trigonal BiKGeTe3 (#156) was studied in r²SCAN+rVV10 shifted to the HSE06 gap, where its refractive index for 589 nm light polarised normal to the c axis equals 6.79 and its refractive index along the c axis at 589 nm equals 4.90. Within r²SCAN shifted to the HSE06 gap, orthorhombic diarsenic pentoxide is found to have a real part of the refractive index for E ∥ a at 589 nm of 1.83, an index of refraction along b at a wavelength of 589 nm of 1.85 and a refractive index along the c axis at 589 nm of 1.83. Within r²SCAN+rVV10 shifted to the HSE06 gap, gypsum (CaSO4·2H2O) is found to have a n (λ = 589 nm, E at 10° to c) of 1.56, a refractive index nearly perpendicular to (100) at a wavelength of 589 nm of 1.57 and an index of refraction along b at a wavelength of 589 nm of 1.57. Measurements on CaSO4·2H2O (C2/c) find a refractive index of 1.53 (gypsum, at 589 nm). orthorhombic BiLiOS (#29) was studied in r²SCAN+rVV10 shifted to the HSE06 gap, where its real part of the refractive index for E ∥ a at 589 nm equals 5.30, its index of refraction along b at a wavelength of 589 nm equals 2.45 and its refractive index along the c axis at 589 nm equals 5.49.